[PBE+SOC] Ge3C5 in P-43m: directionally averaged hole effective mass (harmonic mean) = 0.510 mₑ
[DFT-PBEsol] 3R-NbSe2 in R3m, sheet, 3 layers: density of electronic states g(E) within roughly 0.2 eV on either side of the Fermi level = 0.867 states/eV per atom